At the HSE06-D3(BJ)//r2SCAN+rVV10 level, the reaction B-N-H* + Ti(NMe2)4 → B-N-Ti(NMe2)3* + HNMe2 (next cycle's ligand exchange; following N-H* + BCl3 → N-BCl2* + HCl and then N-BCl2* + NH3 → N-BCl(NH2)* + HCl and then N-BCl(NH2)* + NH3 → N-B(NH2)2* + HCl; the grafted B is bonded to one NH of the surface) on β-Si3N4(0001) surface with 6.0 NH2/nm² and 6.0 NH/nm² (1.50 nm² surface cell) shows a computed band gap of the thin slab before the reaction step (surface states included) of 4.17 eV, an E_HOMO (slab, vs. vacuum, before reaction) of -4.92 eV, an energy of the slab's lowest unoccupied state relative to the vacuum level before reaction of -0.75 eV, a computed HOMO–LUMO gap of the thin slab after reaction (including surface states, any gaseous by-product removed) of 4.05 eV, an energy of the slab's highest occupied state with respect to vacuum after reaction and desorption of any gaseous byproduct of -4.93 eV and a position of the reacted slab's lowest empty electronic state relative to E_vac after release of any product gas of -0.88 eV. At the HSE06-D3(BJ)//r2SCAN+rVV10 level, the etch step (*Si)2(*SiH)Si• + Cl2(g) → (*Si)2(*SiH)SiCl + Cl(g) (the dangling bond taking Cl from Cl2) on (2×1) Si(100) with one hydrogen atom chemisorbed on each atom of the surface dimers (1.18 nm² supercell) (remark: its k-points omit Γ, so the gap may be too wide) shows a computed initial thin-slab band gap including surface states of 1.48 eV, a HOMO level of the slab before the etch step (E_vac = 0) of -5.30 eV and a slab LUMO energy vs. vacuum before the reaction step of -3.83 eV. According to HSE06-D3(BJ)//r2SCAN+rVV10, the etch step (*O)3SiCl + H2O(g) → (*O)2SiCl(OH) + *OH (H2O breaking the Si-O back bond) on (101)-oriented SiO2 in the alpha-cristobalite phase with 4.9 surface Cl atoms per nm² (1.63 nm² supercell) has a computed initial thin-slab band gap including surface states of 7.76 eV, a HOMO level of the slab before the etch step (E_vac = 0) of -9.28 eV, a slab LUMO energy vs. vacuum before the reaction step of -1.51 eV and a computed E_g of the thin slab with adsorbed products, surface states included of 7.56 eV. At the HSE06-D3(BJ)//r2SCAN+rVV10 level, the etch step (*GeH)(*Si)2Si(OH) + H2O(g) + H2O(g) → (*GeH)(*Si)Si(OH)2 + *SiH + H2O(g) (H2O breaking the Si-Si back bond, with a second H2O as the proton's relay) on Si0.5Ge0.5(100)-(2×1):H (one H per dimer atom) (initial coordination shell of Si: O at 1.66 Å, two Si at 2.35 and 2.36 Å, Ge at 2.47 Å, rupture of the 2.36 Å bond, supercell area 1.22 nm²) (remark: its k-points omit Γ, so the gap may be too wide; one random arrangement of the alloy) shows a computed initial thin-slab band gap including surface states of 2.01 eV, a HOMO level of the slab before the etch step (E_vac = 0) of -5.20 eV, a slab LUMO energy vs. vacuum before the reaction step of -3.19 eV, a computed E_g of the thin slab at the TS, surface states included of 1.88 eV, a computed HOMO–LUMO gap of the thin slab after the step (including surface states, any gaseous product removed) of 2.14 eV and an E_HOMO − E_vac of the slab (after the step, any gaseous product desorbed) of -5.20 eV.